First-principles data

crystal & space group & system & method & remark & result \\
\hline
In6AlSb7 & Imm2 & neutral In vacancy (site 2 of 3), 28-atom cell & B1WC & - & theoretical energy gap between occupied and unoccupied states 0.000 eV \\
Ti2WAgAl8 & P4mm & Al-site Cd (next to 8 Al and 4 W), 1 out of 16 & MS2 & - & density of electronic states g(E) within roughly 0.4 eV on either side of the Fermi level 0.540 states/eV per atom \\
beta-HfMo2O8 & C2/c & S substituting for O (3-fold site), 1 in 32 & HISS & - & theoretical maximum bandgap in the neighbourhood of the Fermi energy 3.335 eV; theoretical energy gap between occupied and unoccupied states 3.335 eV \\
infinite-layer CaCuO2 & - & Ca-site Ta, 1 out of 8 & HSE & doubtful: this method may have relaxed the cell to another structure than the given one & density of electronic states g(E) within roughly 0.4 eV on either side of the Fermi level 0.113 states/eV per atom \\
Cd3SnS4 & P4/mmm & neutral S vacancy (next to 5 Cd and 1 Sn), cell size N_atoms = 32 & r²SCAN & - & mean outward displacement of first-shell atoms from the defect site -0.074 Å; maximum host-atom displacement 0.663 Å \\
Y2TiPd9 & P4/mmm & neutral Pd-on-Y antisite defect, 24-atom supercell, elemental reference states & GGA-PBEsol & - & formation energy E_f 3.57 eV \\
ScAuAg & - & (110)-oriented slab, thickness ≈ 7 Å, Pd substituted for the outermost Ag & GAM & doubtful & density of electronic states g(E) within roughly 0.2 eV on either side of the Fermi level 0.673 states/eV per atom \\
Rh3Pt4 & Fmmm & - & r²SCAN & - & density of electronic states g(E) within roughly 0.4 eV on either side of the Fermi level 1.500 states/eV per atom \\